In₄Ca₉N [I4/m] | DFT-r2SCAN | Fermi-level DOS projected onto Ca 3d orbitals (per eV per Ca atom) 0.54 | Fermi-level DOS projected onto In 5s orbitals (per eV per In atom) 0.034 | Fermi-level DOS projected onto In 5p orbitals (per eV per In atom) 1.23 | Fermi-level DOS projected onto N 2p orbitals (per eV per N atom) 0.081
Sn₂Ga₂La₃ [Immm] | DFT-r2SCAN | enthalpy of formation -0.85 eV/atom
AlNb₃C [Cmcm] | DFT-r2SCAN | enthalpy of formation -0.52 eV/atom
PbIBr2 [C2/m] | r2SCAN+rVV10 | m_e* 4.10 mₑ
Au₃Mg₂Ca [P4/mmm] | DFT-r2SCAN | shear elastic modulus 31.5 GPa | elastic modulus 83.2 GPa | Poisson's ratio 0.32 | D_calc 9.67 g/cm3 | bulk modulus 76.0 GPa | elastic anisotropy index Aᵁ 0.65
ZrTe [P-6m2] | DFT-r2SCAN | perceptual lightness L* 72 | CIELAB red-green coordinate a* -1 | CIELAB b* 2 | chroma in the CIE L*a*b* colour space 3
Bi2OS2 [Cmc21] | r2SCAN with spin–orbit coupling | magnitude of the valence-band spin splitting 6 meV | energy separation of the spin-split conduction bands 650 meV | spin-splitting coefficient α for conduction electrons 2.8 eV Å
InRb₄SbBr₁₂ [P4/mmm] | r2SCAN+rVV10 | valence-band separation E_v1 − E_v2 0.09 eV
TlLiCl₄ [P-42c] | r2SCAN+rVV10 | hole effective mass m_h* in the (001) plane 2.6 mₑ | effective mass of holes in the c direction 4.5 mₑ
La2Pt3Ge [Pmm2] | DFT-r2SCAN | elastic constant C11 111 GPa | elastic constant C12 82.7 GPa | elastic constant C13 69.2 GPa | elastic constant C22 170 GPa | elastic constant C23 136 GPa | elastic constant C33 182 GPa
ZrCaO₃ [P4/mbm] | DFT-r2SCAN | valence-band separation E_v1 − E_v2 0.00 eV
ZnPt₈Y₃ [R3m] | DFT-r2SCAN | nearest-neighbour Pt–Pt distance 2.66 angstrom | shortest Pt–Zn distance 2.77 angstrom | shortest Y–Pt distance 2.98 angstrom
PdYAs [P6₃mc] | DFT-r2SCAN | electron occupation of the 4d subshell per yttrium atom 2.0 | occupied Y 4d band centre relative to E_F -3.63 eV | electron occupation of the 4d subshell per palladium atom 9.2 | occupied Pd 4d band centre relative to E_F -4.06 eV | electron occupation of the 4s subshell per arsenic atom 1.5 | occupied As 4s band centre relative to E_F -12.29 eV
HgCeCsTe₃ [Cmcm] | r2SCAN+rVV10 | maximum local spin magnetic moment μ_spin within a sphere 1.05 μB | energy by which the best altermagnetic configuration is favored over the best non-altermagnetic one -0.8 meV per magnetic atom
CaK₄Cl₆ [R-3c] | r2SCAN+rVV10 shifted to the HSE06 gap | photon energy at which the direct absorption coefficient reaches 1 μm⁻¹ 6.64 eV | calculated absorption onset relative to the band gap 0.05 eV | photon energy at which the direct absorption coefficient reaches 10 μm⁻¹ 7.40 eV | direct absorption coefficient at 589 nm 0.00 per μm | ideal solar cell efficiency for a 0.5 μm thick absorber with direct absorption only 0.0 %
Al₂Nb₃Hf₃ [Pmmm] | DFT-r2SCAN | free-carrier plasma energy without interband screening 3.52 eV | smallest principal value of unscreened ħω_p 2.98 eV | lowest plasmon energy 17.51 eV | solar absorptance at zero transmittance 40 % | T_vis of a 10 nm film 18 % | spectral width of the hyperbolic regime 0.00 eV
Bi₂Sc₂BaS [P4/mmm] | r2SCAN+rVV10 | ε_2 at 0.5 eV excluding the intraband (Drude) term 44 | ε_2 at 0.75 eV excluding the intraband (Drude) term 14 | ε_2 at 1 eV excluding the intraband (Drude) term 10 | ε_2 at 1.25 eV excluding the intraband (Drude) term 9.2 | ε_2 at 1.5 eV excluding the intraband (Drude) term 7.8 | ε_2 at 2 eV excluding the intraband (Drude) term 11
TiInCuS₄ [Imma] | DFT-r2SCAN | electron occupation of the 3d subshell per copper atom 9.7 | occupied Cu 3d band centre relative to E_F -1.90 eV | electron occupation of the 5s subshell per indium atom 0.9 | occupied In 5s band centre relative to E_F -6.93 eV | electron occupation of the 5p subshell per indium atom 1.6 | electron occupation of the 3d subshell per titanium atom 2.5
Y₃La₅S₈ [R-3m] | DFT-r2SCAN | elastic constant C11 143 GPa | elastic constant C12 45.6 GPa | elastic constant C13 75.6 GPa | elastic constant C33 119 GPa | elastic constant C44 70.3 GPa | elastic constant C14 -31.2 GPa
BiZnAg₂ [P4/mmm] | DFT-r2SCAN | V_zz(Bi) 11.5 ×10²¹ V/m² | bismuth electric field gradient (EFG) asymmetry parameter 0.00 | magnitude of e²qQ/h at the Bi site 117 MHz | Bi NQR frequency ν_NQR (highest line) 19.5 MHz
Ca3Mg4Ge4 [Immm] | DFT-r2SCAN | real dielectric function ε_1(633 nm) 26 | ε″(633 nm) 17
NiMn₃ [P6₃/mmc] | DFT-r2SCAN | electron occupation of the 3d subshell per manganese atom 5.6 | occupied Mn 3d band centre relative to E_F -3.30 eV | electron occupation of the 3d subshell per nickel atom 8.9 | occupied Ni 3d band centre relative to E_F -2.20 eV
Ta5Mo [C2/m] | DFT-r2SCAN | volume per atom 17.6 Å³/atom
RaHCl [P4/nmm] | r2SCAN+rVV10 | distance to the convex hull 0.0 meV per atom | E_coh 3.60 eV/atom | D_calc 5.81 g/cm3 | energy of formation including the spin-orbit interaction -1.828 eV/atom
C14H16O4S [P-1] | DFT-HSE06 | calculated lowest direct bandgap 4.34 eV | calculated band gap including spin-orbit coupling 4.31 eV
Co₆Zr₁₂Sb [Im-3] | DFT-r2SCAN | net magnetization 0.048 T | spin polarization at the Fermi level 1 %
LaNiC2 [Amm2] | DFT-r2SCAN | electron occupation of the 5d subshell per lanthanum atom 2.0 | occupied La 5d band centre relative to E_F -3.39 eV | electron occupation of the 4f subshell per lanthanum atom 0.2 | occupied La 4f band centre relative to E_F -2.77 eV | electron occupation of the 3d subshell per nickel atom 8.6 | occupied Ni 3d band centre relative to E_F -2.64 eV
ScCu6Au6 [Immm] | DFT-r2SCAN | V_zz(Sc) 1.42 ×10²¹ V/m² | scandium electric field gradient (EFG) asymmetry parameter 0.13 | magnitude of e²qQ/h at the Sc site 7.57 MHz | Sc NQR frequency ν_NQR (highest line) 1.62 MHz
Zn₂AuMg₄Ba [R-3m] | DFT-r2SCAN | volume-specific absorption cross-section σ_abs/V of a small sphere in H₂O (400–700 nm) 14 μm²/μm³ | volume-specific absorption cross-section σ_abs/V of a small sphere in H₂O (700–1350 nm) 3.7 μm²/μm³
PtPd₄Fe₂ [Immm] | DFT-r2SCAN | worst-axis ρ_0λ 48.9 ×10⁻¹⁶ Ω m²
LiNa₂SbCl₆ [R3] | r2SCAN+rVV10 | V_zz(Li) 0.013 ×10²¹ V/m² | lithium electric field gradient (EFG) asymmetry parameter 0.00 | magnitude of e²qQ/h at the Li site 0.013 MHz | Li NQR frequency ν_NQR (highest line) 0.006 MHz | V_zz(Sb) -0.074 ×10²¹ V/m² | antimony electric field gradient (EFG) asymmetry parameter 0.00
Mo₅SiP₂ [Immm] | DFT-r2SCAN | V_zz(Si) -2.58 ×10²¹ V/m² | silicon electric field gradient (EFG) asymmetry parameter 0.21 | V_zz(P) 2.11 ×10²¹ V/m² | phosphorus electric field gradient (EFG) asymmetry parameter 0.28